Simulation summary

Task: estimate the r2SCAN result for HfYN2 (Fd-3m).
Answer: contrast of the reflectance between polarisations at 633 nm 0 points, mean ε2 of the transitions between bands from 800 to 2500 nm 6.0, mean absorption of a small sphere in water from 700 to 1350 nm 2.6 μm² per μm³ and mean absorption of a small sphere in water from 400 to 700 nm 46.5 μm² per μm³

Task: estimate the r2SCAN result for SrLaC4 (Imma).
Answer: contrast of the reflectance between polarisations at 633 nm 66 points, mean ε2 of the transitions between bands from 800 to 2500 nm 4.8, mean absorption of a small sphere in water from 700 to 1350 nm 42.1 μm² per μm³ and mean absorption of a small sphere in water from 400 to 700 nm 11.5 μm² per μm³

Task: estimate the r2SCAN result for Ba3RbO2 (Cmcm).
Answer: contrast of the reflectance between polarisations at 633 nm 37 points, mean ε2 of the transitions between bands from 800 to 2500 nm 5.8, mean absorption of a small sphere in water from 700 to 1350 nm 51.6 μm² per μm³ and mean absorption of a small sphere in water from 400 to 700 nm 8.9 μm² per μm³

Q: What does r2SCAN give for MgHfZrN3 (Imm2)?
A: The contrast of the reflectance between polarisations at 633 nm is 81 points, the mean ε2 of the transitions between bands from 800 to 2500 nm is 0.7, the mean absorption of a small sphere in water from 700 to 1350 nm is 19.4 μm² per μm³ and the mean absorption of a small sphere in water from 400 to 700 nm is 18.5 μm² per μm³.